First-principles data

r²SCAN+rVV10 predicts that half-Heusler TiCoSb (space group F-43m) has a cell volume per atom of 16.6 Å^3/atom. GGA-PBEsol predicts that a (110)-oriented surface of tetragonal TaVRu2 (space group P4/mmm) (8.3 Å slab) has a D(E) averaged from about 0.2 eV below to about 0.2 eV above EF of 1.097 states/eV per atom. PET-OMAD-S (machine-learned potential) predicts that the (010) surface of Ga2Al3 (space group Immm) (4.1 Å film) has a surface energy of 0.83 J/m². GGA-PBEsol predicts that a (111)-oriented surface of cubic Cs2GeI6 (space group Fm-3m) (19.6 Å slab) has a mean nearest-neighbor separation of 3.028 Å, an extent of the slab's atomic coordinates along the surface normal of 16.27 Å and a separation of the closest pair of atoms of 2.755 Å. GGA-PBEsol gives a (10-11)-oriented surface of hexagonal ReFe3 (space group P63/mmc) (8.8 Å slab) (remark: doubtful) a calculated band gap Eg of 0.00 eV. r²SCAN predicts that the (001) surface of GeSnO4 (space group P21/c) (10.3 Å film) has an IP of 7.56 eV. BLYP gives tetragonal GaNbO4 (space group I-4m2) (remark: doubtful: it includes the strain energy of another functional's geometry) a formation enthalpy of -2.29 eV atom⁻¹. GGA-PBE gives hexagonal InScS3 (space group P63/mmc) a lattice constant a of 4.156 Å, a lattice constant c of 15.72 Å, a crystal density of 3.615 g/cc, a mean nearest-neighbor separation of 2.554 Å and a separation of the closest pair of atoms of 2.400 Å. r²SCAN+D3(BJ) predicts that a free-standing 2D crystal of monoclinic SnSiS2Se2 (space group Pm) (2-layer-thick film) (remark: doubtful) has an E_vac − E_CBM of 5.43 eV. DFT-LDA predicts that rhombohedral InSe (space group R3m) has a cell volume per atom of 28.2 Å^3/atom. GGA-PBE gives a (11-20)-oriented surface of WC-type MoP (8.0 Å slab) (remark: doubtful: it includes the strain energy of another functional's geometry) a surface energy of 2.48 J/m². GGA-PBE gives B2 RuSi a D(E) averaged from about 0.4 eV below to about 0.4 eV above EF of 0.144 states/eV per atom. GGA-PBE gives tungsten-site niobium in trigonal TaWSSe3 (space group P3m1) (doped with 25% niobium) a D(E) averaged from about 0.4 eV below to about 0.4 eV above EF of 0.470 states/eV per atom. GGA-PBE gives the (100) surface of RhTe2 (space group Pnnm) (8.1 Å film) a D(E) averaged from about 0.2 eV below to about 0.2 eV above EF of 0.642 states/eV per atom. GGA-PBEsol gives a (110)-oriented surface of tetragonal Sc2InGaN4 (space group P4/mmm) (9.0 Å slab) an IP of 4.07 eV. PW91 gives rhombohedral AlInGa2S6 (space group R3) (remark: doubtful: it includes the strain energy of another functional's geometry) a formation energy referenced to the R3c phases of InGaS3 and AlGaS3 of 1.537 meV per atom. PET-OMat-S (machine-learned potential) gives trigonal LiAg2 (space group P-3m1) a bulk elastic modulus of 57 GPa. GGA-PBE gives a (100)-oriented surface of tetragonal ZrVSi (space group P4/nmm) (9.2 Å slab) a surface energy of 2.48 J/m². PET-OMat-S (machine-learned potential) gives silicon-site cobalt (next to 4 Ge) in orthorhombic SiGe (space group Amm2) (-1.2% (100) biaxial strain ({110} of the parent cubic lattice), 1 out of 16 replaced) a substitution energy E_sub of 1.78 eV. GGA-PBE predicts that a (110)-oriented surface of 3C-SiC (space group F-43m) (H-passivated thin film, t = 15.5 Å) has a calculated lowest direct bandgap of 1.696 eV. Experiment gives bulk SiC (cubic, F-43m) a smallest direct gap of 6.0 eV (300 K). r²SCAN+rVV10 gives tetragonal Cs2SiCl2F4 (space group I4/mmm) a directional harmonic mean hole mass ⟨1/mh*⟩⁻¹ of 2.154 m₀. WC predicts that a slab model of the (111) surface of TiPt3 (~9 Å thick, outermost Pt replaced by Pd) has a D(E) averaged from about 0.2 eV below to about 0.2 eV above EF of 0.570 states/eV per atom. GGA-PBE predicts that monoclinic Bi4SeS5 (space group P21/m) has an electron band mass of 0.41 m₀. r²SCAN+D3(BJ) predicts that a (100)-oriented surface of orthorhombic Cd3SeS2 (space group Imm2) (6.3 Å slab) has a calculated lowest direct bandgap of 2.059 eV.